Calculated properties

## In4AlSb2As3 [C2]
r²SCAN results
remark: doubtful: it includes the strain energy of another functional's geometry
energy of mixing from In4AlSb5 and In4AlAs5 in the I-4 structure: 15.72 meV/atom